Calculated properties

Within LAK on r2SCAN geometries, a Ga atom (bonded to 4 O; 3.84 Å from the defect) at an O vacancy (charge 0; the missing O was bonded to 1 In, 1 Ga and 2 Zn; nearest metals Zn at 1.7 Å, Ga at 1.8 Å, Zn at 2.3 Å, In at 2.4 Å and Zn at 2.9 Å) in a-InGaZnO4 cooled at a rate of 3 × 10¹² K/s (remark: such values missed their lab check; a learned potential made the glass) is found to have a C_Q(⁷¹Ga) of -10.6 MHz.

Within r2SCAN, a Ga atom (bonded to 4 O at 1.83 to 1.86 Å) in glassy Ga2O3 (pristine, quenched model 3) (remark: such values missed their lab check; a learned potential made the glass) is found to have a C_Q(⁷¹Ga) of 28.0 MHz and an asymmetry parameter η of the electric field gradient tensor of 0.33.